Simulation summary

Crystal, System, Method, Result
Al-terminated Al3Ti(110) with one Ti atom 1.3 Å below the surface replaced by Zr, -, rev-vdW-DF2, z(Zr) − z(top atoms of clean surface) -1.17 Å; off-center displacement of Zr 0.08 Å; Zr–Al nearest-neighbour distance 2.76 Å; QTAIM charge of Zr 0.71 e; maximum relaxation distance of any host atom 0.08 Å
Zr in place of one Si atom 0.3 Å below the Ni/Si-terminated NiSi(111) surface, axes b < a < c, rev-vdW-DF2, z(Zr) − z(top atoms of clean surface) -0.02 Å; off-center displacement of Zr 0.75 Å; Zr–Ni nearest-neighbour distance 2.48 Å; Zr–Si nearest-neighbour distance 2.74 Å; QTAIM charge of Zr 1.41 e; maximum relaxation distance of any host atom 0.25 Å